First-principles data

Formula  Method  Remark  Result
IrH(PF3)4 on Ir(111)  rev-vdW-DF2  some starts fell apart, so it may be short-lived  ΔZPE_ads 0 eV; net charge of the adsorbed species by Bader analysis -0.10 e; work function change upon adsorption at one adsorbate per 1.61 nm² -0.26 eV; wavenumber of the stiffest harmonic adsorbate mode 1831 cm^-1
Co(CH2CHCH2)(CO)3 adsorbed on Si-terminated CoSi2(111)  rev-vdW-DF2  an adsorbed state has a lower form, perhaps behind a barrier  ΔZPE_ads 0.01 eV; net charge of the adsorbed species by Bader analysis -0.01 e; work function change upon adsorption at one adsorbate per 1.49 nm² -0.16 eV; wavenumber of the stiffest harmonic adsorbate mode 3125 cm^-1